Computed values

vdW-DF2 run on BaLa2RuO6 [R-3], neutral Ba-on-La antisite, 40-atom cell, from the pure elements (remark: doubtful: it includes the strain energy of another functional's geometry) finished: formation energy = 1.81 eV
rVV10 run on Hf1 Pt4 S2 Se8 [No. 164], neutral vacancy on the S sublattice, 45-atom cell, μ_i = μ_i(pure element) finished: formation energy = 1.85 eV
r2SCAN run on magnesium chromium gallium sulfide (MgCrGaS₄) [No. 74], neutral Ga antisite on the Cr site, 28-atom cell, μ_i = μ_i(pure element) finished: formation energy = 1.01 eV
r2SCAN run on MgPdGa intermetallic [No. 187], neutral vacancy on the Pd sublattice, 36-atom cell, μ_i = μ_i(pure element) finished: formation energy = 2.08 eV
r2SCAN run on rubidium sodium platinum fluoride (RbNaPtF₆) [No. 149], neutral vacancy on the F sublattice, 27-atom cell, μ_i = μ_i(pure element) finished: formation energy = 3.56 eV
PBEsol run on PbCd7S8 [Amm2], neutral Cd vacancy (site 2 of 4), 32-atom cell, from the pure elements finished: formation energy = 2.63 eV
r2SCAN run on zirconium sulfide (Zr₂S₃) [No. 163], neutral vacancy on the Zr sublattice (site 3 of 3), 40-atom host supercell, Zr-rich regime finished: formation energy = 2.99 eV
PET-OMat-S (machine-learned potential) run on platinum gallium arsenide (Pt₅GaAs) [No. 123], neutral H interstitial, 28-atom cell, μ_i = μ_i(pure element) finished: formation energy = 1.81 eV
AM05 run on Al1 As3 Ga6 P4 [No. 44], neutral vacancy on the Ga sublattice (site 5 of 6), 28-atom cell, μ_i = μ_i(pure element) (remark: doubtful: it includes the strain energy of another functional's geometry) finished: formation energy = 3.84 eV
r2SCAN run on Tl3CoCl5 [I4/mcm], neutral Cl vacancy (4-fold site), 36-atom cell, from the pure elements finished: formation energy = 2.69 eV
r2SCAN+rVV10 run on MgCo6GaC2 [Fm-3m], neutral C vacancy, 40-atom cell, from the pure elements finished: formation energy = 0.98 eV
r2SCAN-L run on tantalum niobium molybdenum phosphide (TaNbMo₅P₇) [No. 156], neutral interstitial P, 42-atom cell, μ_i = μ_i(pure element) (remark: doubtful: it includes the strain energy of another functional's geometry) finished: formation energy = 4.99 eV